Computed values

the single-layer SnSe/TaSe₂ interface was studied in r2SCAN+rVV10, where its rigid work of separation equals 0.417 J m-2, its interlayer distance equals 3.10 Å, its work function Φ of the contact equals 5.59 eV and its shift of the vacuum level caused by the 2D overlayer equals -0.710 eV. Within r2SCAN+rVV10, monolayer SnO on TiC(100) is found to have a rigid work of separation of 0.745 J m-2, an interlayer distance of 2.64 Å, a work function Φ of the contact of 4.52 eV and a shift of the vacuum level caused by the 2D overlayer of -1.11 eV. Within r2SCAN+rVV10, the single-layer α-In₂Se₃ (octahedral In down)/TiN(110) interface (remark: the sheet didn't stay whole) is found to have a rigid work of separation of 3.01 J m-2, an interlayer distance of 2.39 Å, a work function Φ of the contact of 3.06 eV and a shift of the vacuum level caused by the 2D overlayer of 1.50 eV. Within r2SCAN+rVV10, monolayer GaSe on V(110) (remark: the sheet didn't stay whole) is found to have a rigid work of separation of 3.64 J m-2, an interlayer distance of 2.02 Å, a work function Φ of the contact of 5.06 eV and a shift of the vacuum level caused by the 2D overlayer of -0.194 eV. Within r2SCAN+rVV10, monolayer antimonene on HfTe2 is found to have a rigid work of separation of 0.236 J m-2, an interlayer distance of 3.55 Å, a work function Φ of the contact of 4.88 eV and a shift of the vacuum level caused by the 2D overlayer of -0.0312 eV. the single-layer α-In₂Se₃ (tetrahedral In down)/Pt(111) interface was studied in r2SCAN+rVV10, where its rigid work of separation equals 0.943 J m-2, its interlayer distance equals 2.40 Å, its work function Φ of the contact equals 5.84 eV and its shift of the vacuum level caused by the 2D overlayer equals 0.131 eV. the single-layer WS₂/Mo(111) interface was studied in r2SCAN+rVV10, where its rigid work of separation equals 1.55 J m-2, its interlayer distance equals 2.00 Å, its work function Φ of the contact equals 4.00 eV and its shift of the vacuum level caused by the 2D overlayer equals 0.478 eV. the single-layer WS₂/Ni(100) interface was studied in r2SCAN+rVV10, where its rigid work of separation equals 1.50 J m-2, its interlayer distance equals 2.03 Å, its work function Φ of the contact equals 5.07 eV and its shift of the vacuum level caused by the 2D overlayer equals -0.434 eV. Within r2SCAN+rVV10, monolayer MoSSe (S side down) on Hf(10-10) (remark: the sheet didn't stay whole) is found to have a rigid work of separation of 6.15 J m-2, an interlayer distance of 1.30 Å, a work function Φ of the contact of 4.00 eV and a shift of the vacuum level caused by the 2D overlayer of 0.679 eV. the single-layer MoSSe (S side down)/Au(110) interface was studied in r2SCAN+rVV10, where its rigid work of separation equals 0.842 J m-2, its interlayer distance equals 2.45 Å, its work function Φ of the contact equals 5.05 eV and its shift of the vacuum level caused by the 2D overlayer equals -0.978 eV. monolayer MoSSe (Se side down) on Cu(110) was studied in r2SCAN+rVV10, where its rigid work of separation equals 0.989 J m-2, its interlayer distance equals 2.31 Å, its work function Φ of the contact equals 4.46 eV and its shift of the vacuum level caused by the 2D overlayer equals 0.599 eV. monolayer GaSe on RuO2(110) was studied in r2SCAN+rVV10, where its rigid work of separation equals 0.357 J m-2, its interlayer distance equals 2.34 Å, its work function Φ of the contact equals 5.46 eV and its shift of the vacuum level caused by the 2D overlayer equals -0.0796 eV. Within r2SCAN+rVV10, monolayer MoSe2 on Ru(10-10) is found to have a rigid work of separation of 1.52 J m-2, an interlayer distance of 2.26 Å, a work function Φ of the contact of 4.83 eV and a shift of the vacuum level caused by the 2D overlayer of -0.243 eV. Within r2SCAN+rVV10, the single-layer antimonene/Cu(100) interface is found to have a rigid work of separation of 1.27 J m-2, an interlayer distance of 2.32 Å, a work function Φ of the contact of 4.67 eV and a shift of the vacuum level caused by the 2D overlayer of -0.403 eV. Within r2SCAN+rVV10, the single-layer MoSi₂N₄/IrTe₂ interface is found to have a rigid work of separation of 0.286 J m-2, an interlayer distance of 3.52 Å, a work function Φ of the contact of 5.11 eV and a shift of the vacuum level caused by the 2D overlayer of -0.257 eV. Within r2SCAN+rVV10, the single-layer GeSe/Sb(0001) interface is found to have a rigid work of separation of 0.344 J m-2, an interlayer distance of 3.25 Å, a work function Φ of the contact of 4.25 eV and a shift of the vacuum level caused by the 2D overlayer of 0.0842 eV.